At the rev-vdW-DF2 level, an isolated sheet of SnCdSeTe [R3m] (N = 3 layers) shows a density of states within about 0.2 eV of the Fermi level of 0.145 states/eV per atom.